Simulation summary

When the removal of one surface atom as CF4(g) on 4H-SiC(000-1)–H (one H per topmost C) after F substitution at 9.2 sites per nm² (0.98 nm² cell) is calculated with r2SCAN+rVV10 (remark: not checked against measurements; a rebuilt layer, which a real surface needn't reach; an upper bound; on the hexagonally stacked one of this polytype's two terraces; this coverage is unstable against its neighbours, or a lower structure was missed), the minimum removal energy over the sites sampled, any ligands coming from the surface is 14.26 eV.
We ran PBEsol on HSE06 geometries on In on Ge's site next to N on Ge's site in diamond-cubic Ge (Fd-3m) (at the measured lattice, charge -1, spin 1/2, about C3v symmetry, nucleus: Ge with 4 Ge at 2.45 to 2.47 Å, 6.36 Å from the atom with the most spin, mean of 6 alike) (remark: the cell is far too small for this state; sensitive to the k-mesh) and found that its net unpaired spin inside the atomic Voronoi polyhedron is 0.012 electrons.
When the band of the antisymmetric Al-O stretch of OH bonded to two Al (mixed with the bend of OH bonded to two Al; one mode per cell) at the reacting site before the step O-H* + (O)2HfCl2* → (O)3HfCl* + HCl (earlier: HfCl4 binds at O-H and loses Cl as HCl, then the grafted group loses Cl as HCl to another O-H) on hydroxylated α-Al2O3(0001) surface with 15.3 bridging OH groups per nm² (1.4 nm² cell) is calculated with rev-vdW-DF2, the average length of the stretching bonds is 1.847 Å.
When an H atom (neighbours Zn at 1.65 Å (which has 3 O), Zn at 1.87 Å (3 O); nearest O at 2.39 and 2.74 Å) at an O vacancy with one H 2.8 Å away (charge -1; as H on metal; the missing O was bonded to 2 In, 1 Ga and 1 Zn; the metals nearest to the vacant site are In at 1.5 Å, In at 2.1 Å, Zn at 2.2 Å, Ga at 2.2 Å and Ga at 3.4 Å) in amorphous In-Ga-Zn oxide (In:Ga:Zn = 3:1:2) is calculated with HSE06 on r2SCAN geometries (remark: such values missed their lab check, which had only other elements; a learned potential made the glass; metals trap two of the electrons, and in HSE06 such forms are almost never as stable as charge +1), the C_Q (e²qQ/h) of ²H is 0.049 MHz and the EFG asymmetry parameter η is 0.49.
We ran PBEsol on HSE06 geometries on a B substitutional adjacent to interstitial C in cubic diamond (C) (charge 0, spin 1/2, about Cs symmetry, nucleus: C with 4 C at 1.49 to 1.55 Å, 3.41 Å from the atom with the most spin, mean of 2 alike) and found that its ¹³C isotropic hyperfine parameter a_iso is 14.8 MHz, its ¹³C anisotropic hyperfine parameter b (A∥ = a + 2b) is 1.59 MHz and its net unpaired spin inside the atomic Voronoi polyhedron is 0.012 electrons.
When the reaction Rh(hfac)(CO)2* → Rh(CO)2* + hfac* on Rh(211) precovered with 11.2 B per nm² (1.78 nm² cell, hfac: hexafluoroacetylacetonate) is calculated with optB88-vdW//rev-vdW-DF2 (remark: the same calculation in rev-vdW-DF2 missed its lab check on clean surfaces' barriers; the surface itself rearranges; DFT didn't follow the whole path; it binds differently on the clean surface; the clean surface's value is doubtful), the change in apparent activation energy relative to the clean surface, both measured from the gas phase is 0.91 eV.
When the removal of one surface atom as SiF2(g) on initially unpassivated silicon (111), 2×2 adatom model with rest atoms, after adsorbing 7.8 fluorine atoms per nm² (1.53 nm² cell) is calculated with HSE06//r2SCAN+rVV10 (remark: not checked against measurements; a rebuilt layer, which a real surface needn't reach; an upper bound), the minimum removal energy over the sites sampled, any ligands coming from the surface is 2.02 eV.
When an N atom (in C16H41HfN4; bonded to 2 C and Hf; N-C 1.46 to 1.47 Å, N-Hf 2.03 Å) of reacted Hf(NEt2)4 (turned into C16H41HfN4 (with H from the slab, on O)) on ZrO2(-111) (monoclinic, hydroxylated, bridging OH at 4.5 nm⁻²) (coverage 0.56 per nm²) is calculated with HSE06 ΔSCF on r2SCAN+rVV10 geometries (remark: its lab check passed, but had no case like this; other products may be lower), the N 1s binding energy (referenced to the vacuum level of the adsorbate-free surface, calibrated to one measured line) is 402.30 eV.
When substitutional Ga on the Si site 4.5 Å below the Mo/Si-terminated (110) surface of tetragonal MoSi2 is calculated with RPBE on rescaled rev-vdW-DF2 geometries (remark: the same calculation in rev-vdW-DF2 missed its lab check on pure metals), the E_subst for Ga replacing Si, with μ(Ga) = E(GaH3, gas) − (3/2)E(H2, gas) and μ(Si) = E(solid Si) per atom is -0.48 eV.
When carbon substituting for silicon at the coincidence interface of B20-structure CoSi(001) with body-centered cubic tantalum (110) (one solute atom per 1.15 nm², matched at 6:15 surface cells, rotated by 1°, Ta strained by 2.7% and -3.2%) is calculated with GGA-PBEsol (remark: the same calculation in r2SCAN missed its lab check; an idealized interface, with no sites tried inside the Ta; a lower structure may exist; a lower, rearranged form isn't counted; the interface was relaxed in a higher electronic state; the conductor would break within itself first), the Rice-Wang change in work of separation per solute atom, solute on the CoSi fracture surface (negative if embrittling) is 1.40 eV.
We ran HSE06 on r2SCAN geometries on BaTiO3 (P4mm) (tetragonal perovskite structure, in shear on (010) along [101], other stresses relaxed) (remark: in r2SCAN the structure is unstable, or nearly so, even before it's strained; the structure may change to another form before the highest stress; on a coarse k-mesh that may miss the band edges) and found that its band gap at the r2SCAN maximum stress is 3.79 eV.
We ran GGA-PBEsol on the band of the O-H stretch of weakly hydrogen-bonded OH bonded to Si (the higher in wavenumber of 2 such; 3 modes per cell) at the reacting site before the step O-H* + MoCl5 → O-MoCl4* + HCl on α-cristobalite SiO2(101) surface with 4.9 single silanol groups per nm² (1.6 nm² cell) (remark: not checked against measurements; rough, from few k-points) and found that its sum of the two in-plane components of the infrared intensity per cell is 1200 km/mol.
When the reaction O-Ta(NMe2)4* + H2O → O-Ta(NMe2)3(OH)* + HNMe2 (co-reactant's ligand exchange; following O-H* + Ta(NMe2)5 → O-Ta(NMe2)4* + HNMe2; the grafted Ta is bonded to one O of the surface) on hexagonal La2O3(0001) hydroxylated to 10.0 OH/nm² (1.20 nm² cell) is calculated with transition-state theory on RPBE//r2SCAN+rVV10 (remark: r2SCAN+rVV10 missed its lab check on barriers; a higher saddle may lie on the way; the barrier may be largely the molecule's release from another site), the log10(k/s⁻¹) from the adsorbed state at 300 °C is 5.6 and the log10(k/s⁻¹) from the adsorbed state at 400 °C is 6.7.
We ran HSE06 on r2SCAN geometries on a Ga atom (neighbours O at 1.80, 1.84, 1.90 and 2.11 Å; nearest metal Ga at 2.96 Å; 1.79 Å from the defect) at an O vacancy (charge +2; the missing O was bonded to 3 Ga; nearest metals Ga at 1.8 Å, Ga at 1.9 Å, Ga at 3.3 Å, Ga at 3.5 Å and Ga at 3.6 Å) in amorphous indium-gallium oxide (1:5 In:Ga) (remark: such values missed their lab check; a learned potential made the glass; includes a lasting rearrangement of the glass) and found that its nuclear quadrupole coupling constant C_Q of ⁷¹Ga is 49.0 MHz and its EFG asymmetry parameter η is 0.71.
We ran HSE on a substitutional Nb impurity at the Ge site adjacent to a Ge monovacancy in rutile GeO2 (P4_2/mnm) (in the lowest form on its migration path) (remark: a rival form or path lies close; not checked against measurements) and found that its relaxation volume of the defect with charge -3, electron chemical potential at the VBM is 15.2 Å³ and its relaxation volume of the defect with charge -3, electron chemical potential at the CBM is -10.1 Å³.
We ran DD-PBE0 on r2SCAN geometries on interstitial Ni in amorphous Ta2O5 (charge 0, mean over cells' lowest sites) (remark: not checked against measurements; a learned potential made the glass) and found that its solution energy relative to a free nickel atom is -2.04 eV.
We ran HSE06 on r2SCAN geometries on an O atom (bonded to 2 In and 1 Ga; 2.96 Å from the defect) at an O vacancy with one H 2.5 Å away (charge -1; as H on metal; the missing O was bonded to 2 In, 1 Ga and 1 Zn; the metals nearest to the vacant site are In at 1.6 Å, Ga at 1.7 Å, Zn at 2.3 Å, In at 2.6 Å and In at 3.5 Å) in a-In–Ga–Zn–O with cation ratio In:Ga:Zn = 2:3:1 (remark: such values missed their lab check; a learned potential made the glass; metals trap two of the electrons, and in HSE06 such forms are almost never as stable as charge +1) and found that its NQCC C_Q for ¹⁷O is 5.20 MHz.
We ran PBE0-D3(BJ)//ωB97X-D3(BJ) on the gas-phase oxidative addition Ru(CH3)Cp(CO) + GeH4 → RuH(GeH3)(CH3)Cp(CO) (remark: the same calculation in ωB97M-V missed its lab check on transition metals' reaction enthalpies) and found that its heat of reaction ΔH at 298 K is -152.1 kJ mol⁻¹.
When cleavage through a sheet of P on Fe sites in the (100) plane of Fe (Im-3m) (3.22 P per nm² or 1 per 4 primitive cells of the plane, neutral cell, cut between atomic planes 1.39 Å apart) is calculated with GGA-PBEsol, the traction at a rigid opening displacement of 0.25 Å is 27.4 GPa, the traction at a rigid opening displacement of 0.45 Å is 36.0 GPa, the traction at a rigid opening displacement of 0.6 Å is 37.6 GPa, the traction at a rigid opening displacement of 0.65 Å is 37.5 GPa, the traction at a rigid opening displacement of 0.9 Å is 33.2 GPa and the traction at a rigid opening displacement of 1.4 Å is 18.8 GPa.
We ran LAK on r2SCAN geometries on CdTe (F-43m) with P on 6.25% of the Te sites (9.0×10²⁰ cm⁻³) (periodic array of neutral dopants, at the undoped r2SCAN+rVV10 lattice, no spin-orbit coupling) (remark: not checked against measurements) and found that its hole–dopant scattering potential (rms matrix element × cell volume) for states 0.68 Å⁻¹ apart and 0.19 eV from the band edge is 57 eV Å³.
We ran rev-vdW-DF2 on CH3 adsorbed on (112)-oriented, Si-terminated tetragonal WSi2 after prior adsorption of 18.5 W atoms/nm² (1.24 nm² cell) (remark: the layer is metastable) and found that its net QTAIM charge on the adsorbate is -0.50 e, its ΔΦ_ads is -0.15 eV and its largest harmonic frequency of the adsorbed species is 2974 1/cm.
We ran DD-r2SCAN on a substitutional B impurity at the Si site adjacent to a substitutional C impurity at the N site in β-Si3N4 (on the N site with 3 Si neighbours at a mean 1.73 Å, net spin 1 μB at charge +1 and 0 μB at charge 0) (remark: from an extrapolated curve; such values missed their lab check) and found that its lattice relaxation energy in charge state +1, starting from the relaxed structure of charge state 0 is 2.15 eV and its dimensionless Huang–Rhys coupling constant S for the defect relaxing in charge state +1 from its charge 0 geometry is 39.
We ran G0W0@ωB97X-D3(BJ)//ωB97X-D3(BJ) on gaseous Zn(dmp)2 (name: bis(3-dimethylaminopropyl)zinc) (remark: not checked against measurements) and found that its binding energy of the occupied level numbered 8 from the HOMO, degenerate sets counted once is 12.6 eV, its binding energy of the occupied level numbered 9 from the HOMO, degenerate sets counted once is 13.3 eV, its binding energy of the occupied level numbered 10 from the HOMO, degenerate sets counted once is 13.8 eV, its binding energy of the occupied level numbered 11 from the HOMO, degenerate sets counted once is 13.9 eV, its binding energy of the occupied level numbered 12 from the HOMO, degenerate sets counted once is 14.1 eV and its binding energy of the occupied level numbered 13 from the HOMO, degenerate sets counted once is 14.2 eV.
We ran PBEsol on HSE06 geometries on a substitutional Sc impurity at the Hf site adjacent to a substitutional Ti impurity at the Hf site in HfZrO4 (Pc) (polar orthorhombic phase, Hf and Zr in alternate (001) planes, charge 0, spin 1/2, about C1 symmetry, nucleus: Zr with 7 O at 2.02 to 2.29 Å, 2.28 Å from the atom with the most spin) (remark: not checked against measurements; a lower, rearranged state exists) and found that its ⁹¹Zr nuclear quadrupole coupling constant (NQCC) is -32.2 MHz.